{"formula": "AlB2(10-11)", "sg": "P6/mmm, hexagonal", "case": "18.3 Å film", "xc": "DFT-HSE06", "remark": "doubtful", "work function [eV]": 4.33}
{"formula": "TcAg2Br6", "case": "atomically thin sheet", "xc": "DFT-r2SCAN", "work function [eV]": 6.01}
{"formula": "RhNaS2(11-20)", "sg": "P-3m1, trigonal", "case": "5.4 Å film", "xc": "rSCAN", "work function [eV]": 4.73}
{"formula": "AlIrRuTi(110)", "sg": "F-43m, cubic", "case": "6.4 Å film", "xc": "TASK", "work function [eV]": 4.38}
{"formula": "LaZn2As2", "case": "(10-11) film, about 10 Å thick (on the ordered crystal's own axes), with Mg for the outermost Zn", "xc": "DFT-HSE06", "work function [eV]": 2.68}
{"formula": "Zn3PtY3Si2(10-10)", "sg": "P-62m, hexagonal", "case": "5.9 Å film", "xc": "DFT-HSE06", "work function [eV]": 3.12}
{"formula": "PdLaGe2Si(100)", "sg": "I4mm, tetragonal", "case": "8.9 Å film", "xc": "DFT-PBEsol", "work function [eV]": 3.80}
{"formula": "Pd2ZrSi2(010)", "sg": "Cmc21, orthorhombic", "case": "11.2 Å film", "xc": "DFT-PBEsol", "work function [eV]": 4.41}
{"formula": "Ga2InRhSc4(10-10)", "sg": "R-3m, rhombohedral", "case": "6.8 Å film", "xc": "DFT-HSE06", "work function [eV]": 3.51}
{"formula": "Zn5PtY6(010)", "sg": "Cmmm, orthorhombic", "case": "7.4 Å film", "xc": "DFT-r2SCAN", "work function [eV]": 3.64}
{"formula": "LaRuSi2", "sg": "P21/m", "case": "(010) surface, 4.1 Å film", "xc": "DFT-r2SCAN", "work function [eV]": 3.40}
{"formula": "ordered Ba0.5Ca0.5(101)", "sg": "P4/nmm, tetragonal", "case": "8.3 Å film", "xc": "vdW-DF3-opt2", "work function [eV]": 2.73}
{"formula": "CaBSi(11-20)", "sg": "P-6m2, hexagonal", "case": "8.8 Å film", "xc": "DFT-r2SCAN", "remark": "doubtful", "work function [eV]": 3.40}
{"formula": "Ni2Y2Te(11-20)", "sg": "P-6m2, hexagonal", "case": "4.0 Å film", "xc": "HSE03", "work function [eV]": 3.77}
{"formula": "CaHfIr", "sg": "P4/nmm", "case": "(100) surface, 6.7 Å film", "xc": "r2SCAN+SOC", "work function [eV]": 3.50}
{"formula": "Ga2Ni5Sb(100)", "sg": "I4/mmm, tetragonal", "case": "3.7 Å film", "xc": "DFT-HSE06", "work function [eV]": 4.49}